compound	symmetry	system	method	remark	result	experimental value
HgZn4S3Se2	R3m, rhombohedral	-	PET-OMAD-S (machine-learned potential)	-	formation energy -0.62 eV per atom	-
Tl2SrSnTe4	I-42m, tetragonal	-	r2SCAN	-	formation energy -0.73 eV per atom	-
ordered Hg0.5Zn0.5S	I-42d, tetragonal	-	PET-OMAD-S (machine-learned potential)	-	volume 22.0 Å³ per atom	-
CuAgB2O4	C2, monoclinic	-	r²SCAN+rVV10	-	formation energy -1.61 eV per atom	-
RuAgO3	Pmmm	-	HSE06	-	calculated band gap 0.00 eV	-
AgPS	Pnma, orthorhombic	(001) biaxial strain, ε = -2.4%	PBEsol	without LO-TO splitting	highest zone-center phonon 506 cm⁻¹	-
HfS3	P21/m	-	rVV10	-	lowest optical phonon at the zone centre (negative if imaginary) 68.35 cm⁻¹	-
PdAuAgIn	I-4m2, tetragonal	(100) biaxial strain, ε = -1.2%	SevenNet-0 (machine-learned potential)	-	energy relative to the unstrained cell 1.280 meV/atom; mean in-plane stress, positive in tension -0.966 GPa	-
Sr2Au2Zn3Si3	C2, monoclinic	-	LDA	-	formation energy -0.42 eV per atom	-
Al4AsS3	I4/mmm, tetragonal	-	PBEsol	-	volume 17.0 Å³ per atom	-
TiZn	P4/mmm	-	WC	-	volume 14.7 Å³ per atom	-
PbO2	I4/m, tetragonal	-4.5% [110] uniaxial strain, lateral dimensions fixed	PBEsol	-	calculated band gap 0.53 eV	unstrained PbO2 (β, P42/mnm): optical gap = 1.7 eV